First-principles data

Calculations on the etch step (*O)2SiCl2 + Cl2(g) → (*O)SiCl3 + *OCl (Cl2 breaking the Si-O back bond) on (0001) face of alpha-quartz SiO2 bearing 9.7 geminal silanols per square nanometer (1.44 nm² cell) with transition-state theory on r2SCAN+rVV10 (remark: this method missed its lab check on barriers; a lower path may exist) yield a log10 of the rate of crossing the barrier in s⁻¹ (from the gas at 1 Torr, per free site, 25 °C) of -38.2, a log10 of the rate of crossing the barrier in s⁻¹ (from the gas at 1 Torr, per free site, 250 °C) of -21.1, a log10 of the rate of crossing the barrier in s⁻¹ (from the gas at 1 Torr, per free site, 600 °C) of -11.8, a log10 of the rate constant of crossing the barrier in s⁻¹ (from the adsorbed state, 25 °C) of -33.1, a log10 of the rate constant of crossing the barrier in s⁻¹ (from the adsorbed state, 250 °C) of -14.1 and a log10 of the rate constant of crossing the barrier in s⁻¹ (from the adsorbed state, 600 °C) of -4.0.